At the optB88-vdW//rev-vdW-DF2 level, the reaction Ir(acac)3* + O* → Ir(CH3C(O)CC(CH3)O)(acac)2* + OH* on Ir(111) precovered with 5.0 O per nm² (1.61 nm² cell, acac: acetylacetonate) (remark: the same calculation in rev-vdW-DF2 missed its lab check on clean surfaces' barriers; the barrier may be too high, as the path starts above the reactants' lowest state; the clean surface was searched harder than the layer; the clean surface's cell may differ in width) shows a ΔETS relative to the clean surface (gas-phase reference for both) of 0.22 eV.